Calculated properties

According to PBEsol on HSE06 geometries, an O vacancy (charge 0; 5.8 Å into the amorphous Al2O3 from the interface; nearest its centre are Al at 1.4 Å, Al at 1.7 Å and O at 2.6 Å) in a stack of Al$_{2}$O$_{3}$/cation-terminated In$_{0.5}$Ga$_{0.5}$As(001) (remark: atoms' shifts narrowly missed their lab check; one small model of the interface; the alloy is an ordered stand-in) has an initial-state O 1s binding-energy shift caused by the defect (one atom 2.8 Å from the defect's centre, the 3rd highest in value of 3 sorts there) of -0.14 eV, an initial-state O 1s binding-energy shift caused by the defect (one atom 2.8 Å from the defect's centre, the 2nd highest in value of 3 sorts there) of -0.01 eV, an initial-state O 1s binding-energy shift caused by the defect (one atom 2.8 Å from the defect's centre, the highest in value of 3 sorts there) of 0.06 eV, an initial-state O 1s binding-energy shift caused by the defect (one atom 2.9 Å from the defect's centre) of 0.13 eV, an initial-state O 1s binding-energy shift caused by the defect (one atom 3.1 Å from the defect's centre) of 0.00 eV and an initial-state Al 2p binding-energy shift caused by the defect (one atom 3.1 Å from the defect's centre) of 0.05 eV.
According to transition-state theory on optB88-vdW//r²SCAN+rVV10, the reaction [C4H9O3P]H* + MoCl5 → [C4H9O3P]MoCl4* + HCl at a full inhibitor layer of butylphosphonic acid (bound by BuPO3H2 + OH* → PC4H10O3* + H2O; 5.4 per nm²) on a-Al$_{2}$O$_{3}$ with a surface OH coverage of 7.2 per nm² (1.11 nm² slab cell, gas phase at 10 Pa) (remark: not checked against measurements; from a constrained structure, not a true saddle; one patch of a glass that a learned potential made; the reference layer relaxed to a lower form; the slab has a lower form; the true top may be higher; with estimated vibrations) has a Arrhenius activation energy of the reaction from the adsorbed state (400 °C) of 1.55 eV, a log10 of the rate constant of the reaction from the adsorbed state in s⁻¹ (400 °C) of -1.2 and a log10 of the reaction probability per collision (400 °C) of -13.7.
At the r²SCAN (VASP) level, Ni substituting for Sc at the (111) coherent twin boundary in Al$_{3}$Sc (scandium trialuminide) (Pm-3m) (twinned by reflection, its bulk site taken as zero) (remark: not checked against measurements; the reference site may not be converged; a lower structure may be missing) shows a site energy (0.0 Å from the fault's middle, beside 12 Al) of -0.158 eV, a site energy (2.3 Å from the fault's middle, beside 12 Al) of -0.197 eV and a site energy (4.7 Å from the fault's middle, beside 12 Al) of 0.034 eV.
At the rev-vdW-DF2 on r²SCAN+rVV10 geometries level, the reaction Si-O + H2O → Si-OH + H-O of one molecule with one Si-O bond in amorphous MgSiO3 (at one 1.62 Å bond picked as typical, with the attacked Si bonded to 4 O, and the leaving O to 1 Si and 2 Mg at angles of 98° and 130° to the bond) (remark: barely checked against measurements; a learned potential made the glass; other bonds change too; probably about 0.2 eV too low, to judge by coupled cluster on molecules; the search is unsure in glasses with a metal; includes the molecule's move from another atom, where it may react more easily; the attacked bond doesn't fully break) shows an activation barrier (from the molecule's lowest state beside the bond) of 2.89 eV.
According to optB88-vdW//rev-vdW-DF2, AlHI adsorbed on Al-terminated theta-CuAl$_{2}$(001) (remark: the same calculation in rev-vdW-DF2 missed its lab check) has a formation energy (against Al(s) and HI(g)) of -1.86 eV.
At the harmonic transition-state theory on r²SCAN+rVV10//rev-vdW-DF2 level, CH$_{2}$C(O)CHCO(ads) → CHC(O)CHCO(ads) + H(ads) on the Co(0001) surface (remark: the same calculation in rev-vdW-DF2 missed its lab check on barriers) shows a log10 of the forward rate constant in s⁻¹ (200 °C) of 2.8, a log10 of the forward rate constant in s⁻¹ (300 °C) of 4.6, a log10 of the forward rate constant in s⁻¹ (400 °C) of 5.9 and a log10 of the backward rate constant in s⁻¹ (300 °C, per site at unit coverages) of 8.6.
According to r²SCAN ΔSCF on r²SCAN+rVV10 geometries, an O atom (in HMgO; bonded to H and Mg) of the adsorbed product of the step O-Mg(C5H5)* + H2O → O-Mg(OH)* + CpH (earlier: MgCp2 binds at O-H and loses Cp as CpH) on hydroxyl-covered MgO(111) bearing 13.1 bridge-bonded OH per nm² (at a coverage of 1.09/nm²) (remark: not checked against measurements; the product may have lower forms) has a core-level O 1s binding-energy shift (relative to O bonded to 2 H in gaseous H2O) of -6.29 eV, an initial-state part of the O 1s shift (relative to O bonded to 2 H in gaseous H2O) of -4.00 eV and a final-state (screening) part of the O 1s shift (relative to O bonded to 2 H in gaseous H2O) of -2.29 eV.
At the r²SCAN ΔSCF on r²SCAN+rVV10 geometries level, a surface Ru atom (bonded to 2 H, 6 Al and 4 Ru; 0.1 Å above the adsorbate-free surface's top heavy atom; one of 3 alike) beside reacted trisilylamine (split into H4NSi3 (on Al and Ru) and 5 × H (on Ru)) on RuAl(110) (clean surface) (at a coverage of 1.00/nm²) (remark: its lab check passed, but had no case like this; its calibration, in a metal, may not carry over; other products may be lower) shows a core-level Ru 3d5/2 binding energy (from the Fermi level, calibrated to one measured line) of 278.71 eV.
According to RPBE//rev-vdW-DF2, O* + HI* → I* + OH* on Cu(111) (remark: not checked against measurements) has a reaction energy (each species adsorbed separately) of -2.01 eV.
At the r²SCAN+rVV10 level, one H2O molecule in organosilicate glass (SiCOH) with one methyl group to three Si (modelled as Si30C10O55H30) (at one cell's lowest site, centred 2.31 Å from the nearest atom of the undisturbed glass, closest contact H to O 1.99 Å, at rest) (remark: the glass is a bond-switching model) shows a harmonic wavenumber of the guest with the glass held still (7th highest mode) of 150 cm-1, a harmonic wavenumber of the guest with the glass held still (8th highest mode) of 120 cm-1 and a harmonic wavenumber of the guest with the glass held still (9th highest mode) of 80 cm-1.
According to a collision-limit estimate on r²SCAN-D4//PBE0-D3(BJ), the gas-phase reaction GaHMe2 → GaHMe + Me (remark: not checked against measurements) has a log10 of an upper bound on the high-pressure rate constant in s⁻¹ (200 °C) of -14.2, a log10 of an upper bound on the high-pressure rate constant in s⁻¹ (300 °C) of -8.5 and a log10 of an upper bound on the high-pressure rate constant in s⁻¹ (400 °C) of -4.5.
According to LAK on r²SCAN geometries, an O atom (bonded to 1 In, 1 Ga and 2 Zn; to 1 In and 3 Zn without the defect; 3.86 Å from the defect) at an O vacancy (charge +2; the missing O was bonded to 2 In, 1 Ga and 1 Zn; nearest metals Ga at 2.1 Å, In at 2.4 Å, Zn at 2.6 Å, In at 2.8 Å and Zn at 3.2 Å) in InGaZnO$_{4}$ (amorphous) (remark: such values missed their lab check; a learned potential made the glass; includes a lasting rearrangement of the glass) has a quadrupole coupling C_Q of ¹⁷O of 1.67 MHz.
At the LC-ωPBE-D3(BJ)/SMD//B3LYP-D4 level, the aqueous cleavage of the Sn-O bond of Sn(OH)3-OGa(OH)2(H2O) (a cluster model of an oxide of In, Ga, Zn or Sn, such as IGZO or ITO) by HCl (with 3 extra waters treated explicitly, 1 mol L⁻¹ preassembled etchant, metal first coordinates the incoming group) (remark: this method missed its lab check; includes the metal's uptake of water; the metal may hold too few waters; forms with a further bridge, which can be much lower, were left out) shows a Gibbs energy of the product complex relative to the separated reactants (25 °C) of -71.6 kJ/mol.
According to r2SCAN, an additional N atom in a-Ti$_{37}$Al$_{27}$C$_{36}$ (in one cell, at the highest saddle of the easiest endless path, with nearby atoms Al 1.84, Ti 2.01, Al 2.08, Ti 2.47 Å away) (remark: a learned potential made the glass; no mode is imaginary here, as the unstable one also moves the host) has a vibrational frequency of N in the fixed host (lowest of three modes) of 39 cm⁻¹, a vibrational frequency of N in the fixed host (middle of three modes) of 466 cm⁻¹ and a vibrational frequency of N in the fixed host (highest of three modes) of 629 cm⁻¹.
According to r²SCAN+rVV10, SiMe3F adsorbed on hydroxylated monoclinic HfO2(-111), with 2.3 terminal OH and 2.3 bridging OH per nm² (molecularly adsorbed at 0.76 per nm²) (remark: at best metastable, as a reacted form is lower in r2SCAN+rVV10) has a shortest bond from adsorbate F to surface Hf of 2.27 Å, a largest change in Si-F bond length on adsorption of 0.059 Å and a largest change in Si-C bond length on adsorption of -0.012 Å.
At the BEEF-vdW on rescaled rev-vdW-DF2 geometries level, F substituting for one Al atom at a depth of 2.1 Å in Al/Co-terminated CoAl(110) (off-site relaxation of F) (remark: the same calculation in rev-vdW-DF2 missed its lab check on pure metals; magnetic, but relaxed without spin) shows a substitution energy (F taken from gaseous HF minus ½ H2, Al returned to solid Al) of 4.89 eV and a segregation energy (from the like site 4.1 Å deep, negative if this site is favored) of -0.47 eV.
At the RPBE//rev-vdW-DF2 level, CH$_{3}$CH_ads → CH$_{3}$C_ads + H_ads on silicon-terminated NiSi$_{2}$(111) (remark: not checked against measurements) shows a reaction energy (each species adsorbed separately) of 0.51 eV.
According to r²SCAN+rVV10, SiMe3(NEt2) adsorbed on β-Si3N4(0001) with 6.0 NH2 and 6.0 NH per nm² (molecularly adsorbed at 0.67 per nm²) has a shortest hydrogen bond (N-H···N, from the surface's H to the acceptor) of 2.38 Å.
According to HSE06 ΔSCF on r²SCAN geometries, Mg on Zn's site next to interstitial Li in wurtzite ZnO (P63mc) (charge +1, atom: O with 1 Li at 1.93 Å, 1 Mg at 2.00 Å and 3 Zn at 2.03 to 2.06 Å, 1.9 Å from the defect) (remark: such values missed their lab check) has a core-level O 1s binding-energy shift (relative to the perfect crystal) of 0.58 eV.
According to r2SCAN, Al-site Ru in 2H-aluminum nitride (total magnetic moment 2 μB for q = -1 and 3 μB for q = -2) (remark: the spin is unsure; this method missed its lab check) has a transition level above valence band (-1/-2) of 3.71 eV and a transition level below conduction band (-1/-2) of 1.19 eV.
According to r2SCAN, Y$_{2}$MgGe$_{2}$ (P4/mbm) (relaxed using the r2SCAN functional) has a product ρλ of resistivity and mean free path (constant mean free path, along a) of 46.3 ×10⁻¹⁶ Ω m², a product ρλ of resistivity and mean free path (constant mean free path, along c) of 23.7 ×10⁻¹⁶ Ω m² and a product ρλ of resistivity and mean free path (constant mean free path, from the conductivity's mean over directions) of 35.1 ×10⁻¹⁶ Ω m².
According to r2SCAN, an In atom (with a share of the trapped electrons; neighbours O at 2.07, 2.08 and 2.20 Å; nearest metal Zn at 3.06 Å; 2.7 Å from the defect) at interstitial H (charge -1; as a hydroxyl; nearest metals In at 2.6 Å, In at 2.6 Å, In at 2.6 Å, In at 2.7 Å and In at 3.4 Å) in amorphous mixed oxide of indium, gallium and zinc in the atomic proportions 10:1:1 (remark: a learned potential made the glass; it may ionize in a larger cell; metals trap two of the electrons, and in HSE06 such forms are almost never as stable as charge +1) has a gain of s electrons in the atom's sphere (relative to the same atom without the defect) of 0.15.
At the a collision-limit estimate on PBE0-D3(BJ) level, the gas-phase reaction Ta(nPr)Cl4 → TaCl4 + nPr (remark: not checked against measurements) shows a log10 of an upper bound on the high-pressure rate constant in s⁻¹ (200 °C) of -3.1, a log10 of an upper bound on the high-pressure rate constant in s⁻¹ (300 °C) of 1.0 and a log10 of an upper bound on the high-pressure rate constant in s⁻¹ (400 °C) of 3.8.
According to r²SCAN on r²SCAN+rVV10 geometries, Nb-doped 2H-MoSe$_{2}$ (P63/mmc, 12.5% of Mo sites substituted, 2.0×10²¹ cm⁻³) (neutral dopants periodically arranged in the layered bulk, cell fixed to the undoped r2SCAN+rVV10 one, spin-orbit interaction omitted) (remark: not checked against measurements) has an energy of the conduction valley at 0.25 of the way from K to H relative to the band edge (undoped host) of 0.179 eV, a change on doping in the energy of the conduction valley at 0.25 of the way from K to H relative to the band edge of 0.032 eV, a depth of the valence valley at K below the valence band edge (undoped host) of 0.323 eV and a change on doping in the depth of the valence valley at K below the valence band edge of 0.047 eV.
According to scalar-relativistic r²SCAN, an isolated H⁰–Pd⁰ atom pair (putative electronic ground state) has a highest occupied orbital energy (0.05 Å apart) of -4.78 eV, a highest occupied orbital energy (0.07 Å apart) of -4.76 eV, a highest occupied orbital energy (0.1 Å apart) of -4.76 eV, a highest occupied orbital energy (0.125 Å apart) of -4.79 eV, a highest occupied orbital energy (0.15 Å apart) of -4.82 eV and a highest occupied orbital energy (0.2 Å apart) of -4.84 eV.
At the r²SCAN with HSE06 band edges level, an interstitial C atom in tetragonal perovskite barium titanate (remark: the perfect host is probably unstable at 0 K; a charge may not be stable; a lower state may be missing; the host's gap is unsure; the carriers probably lie mostly on the host's atoms) shows a transition level above valence band (-1/-2) of 3.23 eV and a transition level below conduction band (-1/-2) of 0.08 eV.
At the r2SCAN level, the (0001) double Shockley stacking fault (6,2) in SiC (silicon carbide) (P6$_{3}$mc) (4H polytype, Zhdanov notation read towards the Si face, 3% tensile strain normal to the plane, work against the constant normal stress included) (remark: not checked against measurements) shows a fault energy of 22.8 mJ/m².
According to ωB97M-V//ωB97X-D3(BJ), gaseous ZrCl3(NMe2) (name: trichloro(dimethylamido)zirconium) has a change in the anion's energy on relaxing from the neutral's geometry of -0.56 eV.
According to r²SCAN+rVV10, one Pd atom on a free-standing pristine PtS$_{2}$ monolayer with the octahedral 1T structure (remark: not checked against measurements) has a barrier to pass through the sheet from where it lands of 3.52 eV.
At the r2SCAN level, a Ga atom (bonded to 5 O at 1.88 to 1.98 Å) in amorphous ternary oxide containing indium and gallium in a mole ratio of 1 to 5 (quenched, defect-free, sample ID 1) (remark: such values missed their lab check; a learned potential made the glass) shows a quadrupole coupling C_Q of ⁷¹Ga of -16.4 MHz and a field-gradient asymmetry η of 0.64.
At the PBE0-D3(BJ)//ωB97X-D3(BJ) level, the electron-impact fragmentation of AlCl(NH₂)₂ gas into the positive ion AlCl(NH₂)⁺ and the negative ion NH₂⁻ (remark: not checked against measurements) shows a thermochemical threshold energy at 0 K of 11.21 eV.
At the HSE06 level, oxygen vacancy near the a-Al$_{2}$O$_{3}$/a-InGaZnO$_{4}$ interface (at a depth of 2.0 Å in amorphous Al$_{2}$O$_{3}$ from interface 2, 2-fold coordinated by Al) (remark: one site in one model; not converged with the cell's size; a lower structure may be missing; this method missed its lab check) shows an effective correlation energy U (charge +1) of -1.95 eV.